Calculated properties

Q: What does DD-PBE0 on HSE06 geometries give for the v_Si-Ge_Si associate in Si (charge +1, spin 1/2, about Cs symmetry, nucleus: Si with 4 Si at 2.36 Å, 5.92 Å from the atom with the most spin) (remark: sensitive to the k-mesh)?
A: The spin density integrated over the atom's Voronoi cell is 0.017 electrons.

Task: estimate the HSE06 hybrid DFT result for B on C's site next to interstitial F in 4H-SiC (P63mc) (4H polytype, charge +1, spin 1/2, on the quasi-cubic site of C, about Cs symmetry, nucleus: F with 1 B at 1.43 Å and 1 Si at 1.68 Å, part of the defect, 1.43 Å from the atom with the most spin).
Answer: spin density integrated over the atom's Voronoi cell 0.049 electrons, l = 0 projected spin population in the atom's PAW sphere 0.002 electrons and net p-electron spin within the atom's projector augmented-wave sphere 0.030 electrons